amorphous SiO2 with 4.1 OH per nm², reaction O-[C5H13O2Si]* + Hf(MeCp)2Me(OMe) → O-Hf(MeCp)2(OMe)* + [C5H13O2Si]Me (Hf(MeCp)2Me(OMe) = methoxo(methyl)bis(methylcyclopentadienyl)hafnium) at a full inhibitor layer of trimethoxy(propyl)silane (bound by Si(nPr)(OMe)3 + H* → SiC5H13O2* + CH4O; 2.8 per nm²), 1.45 nm² cell, gas at 10 Pa by transition-state theory on r²SCAN+rVV10 (remark: not checked against measurements; from a constrained structure, not a true saddle; one patch of a glass that a learned potential made; the final products' energy is unknown; the slab has a lower form; with estimated vibrations) => log₁₀ of the net reaction rate per surface site (s⁻¹) at 150 °C, side reactions ignored -40.8, log₁₀ of the net reaction rate per surface site (s⁻¹) at 250 °C, side reactions ignored -33.8, log₁₀ of the net reaction rate per surface site (s⁻¹) at 350 °C, side reactions ignored -28.9